Simulation summary

With HISS, we obtain for the (100) surface of Fe2Ir in C2/m (4.2 Å film) a calculated energy gap of 0.00 eV.
Calculations on Ti2SnO6 in P-31m with HSE06 yield a calculated energy gap of 3.53 eV.
With PBEsol, we obtain for TiVInC (10-10) in P6_3mc (film thickness 13.2 Å) a calculated energy gap of 0.00 eV.
Calculations on CsKNaI3 in C2/m with PBEsol yield a calculated energy gap of 3.54 eV.
With LDA, we obtain for the (1 0 0) face of palladium silicide (Pd2Si) in P4/nmm (film thickness 3.7 Å) a calculated energy gap of 0.00 eV. Measurements on bulk Pd2Si (P-62m) find a band gap of 0 eV (a metal, no gap).
With r²SCAN0+SOC, we obtain for Pb4SnGeBr12 in C2/m a calculated energy gap of 3.37 eV.
With BLYP, we obtain for YPdBi2 (1 0 0) in P4/nmm (film thickness 6.9 Å) a calculated energy gap of 0.00 eV.
With HSE06, we obtain for MgHf5Ir6 in Immm a calculated energy gap of 0.00 eV.
Calculations on a (110)-cut slab of TaRh2Al (around 10 angstroms thick, outermost aluminum swapped out for tin) with optB88-vdW yield a calculated energy gap of 0.00 eV.
With WC, we obtain for a (110) film of TiRu2Si (about 15 Å thick) a calculated energy gap of 0.00 eV.
With LDA, we obtain for VPd (0 0 1) in P4/nmm (film thickness 5.9 Å) a calculated energy gap of 0.00 eV.
Calculations on CuInSnSe4 in Imma with PBEsol yield a calculated energy gap of 0.00 eV. Experimentally, CuInSnSe4 (tetragonal) has a band gap of 0.71 eV.
With HISS, we obtain for AsS2 in C2 a calculated energy gap of 3.12 eV.
Calculations on SnGe3S2Te2 in Cm with evGW0@r²SCAN yield a calculated energy gap of 0.38 eV.
Calculations on TlSe-type thallium indium ditelluride with HSE06 yield a calculated energy gap of 0.67 eV. In the lab, TlInTe2 (I4/mcm) shows a band gap of 0.86 eV (indirect).
With r2SCAN, we obtain for La4Al2O in I4/mmm a calculated energy gap of 0.00 eV.